DFT results

RbScC₂S₅O (P1) | r2SCAN (remark: doubtful: the cell and its end members may not have kept one structure) | E_mix (ref. RbScC₂O₆ and RbScC₂S₆, both R3̄) 9.603 meV/atom